Calculated properties

With rev-vdW-DF2//r2SCAN+rVV10, we obtain for the reaction Mg-O-H* + Zr(NMe2)4 → Mg-O-Zr(NMe2)3* + HNMe2 (next cycle's ligand exchange; following O-H* + MgCp2 → O-Mg(C5H5)* + CpH and then O-Mg(C5H5)* + H2O → O-Mg(OH)* + CpH; the grafted Mg is bonded to two O and one OH of the surface) on hydroxylated α-cristobalite SiO2(101) (single silanols, 4.9 OH/nm²) (1.63 nm² surface cell) (remark: r2SCAN+rVV10 missed its lab check on barriers; a barrierless path may exist; a lower path may exist; the starting surface has a lower form) an activation barrier (from the adsorbed state) of 0.32 eV, a transition-state energy (relative to the separated reactants) of -1.46 eV, a reverse barrier (from the adsorbed products) of 1.12 eV and an overall barrier (largest rise from any state to a later one, desorption included) of 1.18 eV.